Computed values

At the a thermal average over PBEsol's bands (fitted to HSE06's) level, ordered W₀.₅Mo₀.₅S₂ (P6̄m2) (carriers: holes) shows a holes' conductivity mass on HSE06's bands of 0.620 mₑ.
At the a thermal average over PBEsol's bands (fitted to HSE06's, with spin-orbit coupling) level, zinc beryllium selenide (ZnBe₃Se₄) (P4̄3m) shows a holes' conductivity mass on HSE06's bands of 0.659 mₑ.
According to a thermal average over PBEsol's bands (fitted to HSE06's, with spin-orbit coupling), BaSrHgSn (P4/nmm) (carriers: holes) has a holes' conductivity mass on HSE06's bands of 0.208 mₑ.
According to a thermal average over PBEsol's bands (fitted to HSE06's), ruthenium silicide (RuSi₂) (Cmce) has a holes' conductivity mass on HSE06's bands of 0.203 mₑ.